bare (110) face of In0.5Ga0.5As, surface As atom (bonded to Ga and 2 In, and to Si of the adsorbate; 0.5 Å below the adsorbate-free surface's top heavy atom) beside reacted Si2Cl6 (split into Cl5Si2 (on As) and Cl (on Ga)), adsorbed at a surface density of 0.69 × 10¹⁴ per cm² by r²SCAN+rVV10 (remark: the alloy is an ordered stand-in; other products may be lower) => bond distance R(As–Ga) 2.57 Å, distance from As to its nearest bonded In neighbour 2.64 Å, longest As–In bond 2.66 Å, distance from surface As to the bonded Si atom of the adsorbate 2.30 Å
gallium nitride, calcium dopant on a gallium site adjacent to lithium at an interstitial site, charge +1, spin 1/2, about Cs symmetry, nucleus: N with 3 Ga at 1.96 to 2.00 Å and 1 Ca at 2.17 Å, with the most spin by HSE06 => p-projected spin magnetization within the atom's PAW sphere 0.516 electrons